DFT results

CCSD(T)//ωB97X-D3(BJ) run on the gas-phase protolysis TiBr4 + N2H4 → Ti(NH2NH)Br3 + HBr (remark: the same calculation in ωB97M-V missed its lab check on activation energies; one step's saddle wasn't found in DFT; its basis overbinds saddles with such heavy atoms, so the barrier is probably too low) finished: enthalpy of the singlet transition state for step 2 of 2 relative to the separated reactants at 298 K = -7.2 kJ/mol